Calculated properties

According to GGA-PBEsol, the (010) Zr8C4O3 surface (space group C2/m) has a surface energy of 1.70 J m⁻².

According to r2SCAN meta-GGA, Bi2InO4F (space group C2/m) has a net magnetic moment μ of 0.00 μ_B/atom.

According to the study of adsorption in HSE06 (starting from r2SCAN+rVV10's structures), the (010) Rb3GeSe3 surface (space group C2/c) has an adsorption energy E_ads of CO calculated with the HSE06 hybrid functional of -0.14 eV.

According to HSE06+D3, BaAg2GeS4 (space group I-42m) has a formation energy of -0.94 eV/atom.

According to r2SCAN meta-GGA, Ba8In6O17 (space group C2/m) has a net magnetic moment μ of 0.00 μ_B/atom.

According to r2SCAN meta-GGA, the (001) Ti9In3O2 surface (space group C2/m) has a non-dissociative H2 adsorption energy with the r2SCAN functional of -0.20 eV.

According to r2SCAN meta-GGA, ScAl3N4 (space group Amm2) has a flatness of the equilibrium crystal habit of 1.01 and a sphericity of the equilibrium crystal shape of 0.90.

According to r2SCAN+rVV10, RhGe7Te16 (space group C2) has a formation energy of -0.01 eV/atom.

According to r2SCAN meta-GGA, interstitial P in Zr4SiC3 (space group P63/mmc) (remark: with one Si atom pushed out of its site) has a volume occupied by a single inserted P atom of 4.7 Å3.

According to r2SCAN meta-GGA, Dy2GaSi (space group P2_1/m) (remark: 4f levels left out) has a computed E_gap of 0.00 eV.

According to r2SCAN+rVV10, Hg7Cd8AuTe8S8 (space group P1) has a formation energy of -0.37 eV/atom.

According to r2SCAN+rVV10, gallium(III) sulfide (Ga2S3) (space group R-3m) has a net magnetic moment μ of 0.00 μ_B/atom.